Simulation summary

Compound, Symmetry, Case, Functional, Remark, Result, experimental value
Li2SrGeS4, I-42m, -, GW (G0W0@PBE), -, calculated bandgap energy 3.66 eV, band gap = 3.75 eV (tetragonal)
trigonal Ti6C5N, "P-3m1, no. 164", "Hf-for-Ti substitution (site 3 of 3), dopant: Hf, 16.7%", DFT (r2SCAN), -, electronic DOS in a window of about ±0.4 eV centered on the Fermi energy 0.188 states/eV per atom, -
B1 ZrN, -, "Nb-for-Zr substitution, 1 out of 16", DFT-PBE, "doubtful: the k-mesh, or the interpolation on it, may be too coarse", electronic DOS in a window of about ±0.4 eV centered on the Fermi energy 0.305 states/eV per atom, -
orthorhombic C3Si7, "Imm2, no. 44", -, DFT-PBE, -, mass density 2.822 g/cm³; mean distance to the closest neighbouring atom 1.911 angstrom; lattice parameter a 3.219 angstrom; lattice parameter b 17.35 angstrom; cell length c 4.903 angstrom; average distance from C to its 4 nearest neighbors 1.923 angstrom, -
α-Ga2O3, "R-3c, no. 167", "N-for-O substitution, dopant: N, 4.17%", DFT-PBEsol, -, calculated maximum gap around the Fermi energy 1.558 eV; calculated electronic gap between occupied and empty levels 0.528 eV, "undoped Ga2O3 (α, corundum, R-3c): band gap = 5.1 eV"
orthorhombic Na3PN2O6, "Imm2, no. 44", -, DFT-PBEsol, -, static relative permittivity 6.5, -
rock salt MgO, -, "(0 0 1) face, 8.5 Å thick film", hybrid DFT (HSE06), -, CBM depth below vacuum 1.47 eV, "MgO (rocksalt, Fm-3m): electron affinity = 0.85 eV (300 K)"
Ga3In3S3Te2Se, -, isolated sheet, DFT-PBEsol, -, mean distance to the closest neighbouring atom 2.524 angstrom; thickness excluding van der Waals radii 5.119 angstrom; lattice parameter a 6.753 angstrom; average distance from Se to its 3 nearest neighbors 2.457 angstrom; average distance from Te to its 3 nearest neighbors 2.647 angstrom, -